Computed values

compound; symmetry; functional; result
PdMg₂H₄; C2/c, monoclinic; HSE06; "calculated least direct gap 2.84 eV; calculated band gap with spin-orbit coupling 2.45 eV"
MoSc₃Na₄O₈; R3̄m, rhombohedral; r2SCAN+U; largest spin moment within a sphere 1.76 μB
Pd₂TiCa; P4/mmm, tetragonal; r²SCAN; "interband ε2 (3 eV) 7.3; interband ε2 (5 eV) 7.3"
Fe2As3P; Pm; r²SCAN; "mean Bader charge (Fe) 0.32 e; mean Bader charge (As) -0.12 e; mean Bader charge (P) -0.26 e"